1. orthorhombic KAuSeS [Pmc21]: PBEsol+D3(BJ) (remark: doubtful: it includes the strain energy of another functional's geometry) excess enthalpy over a mechanical mixture of P4/mbm KAuSe2 and P4/mbm KAuS2 3.310 meV/atom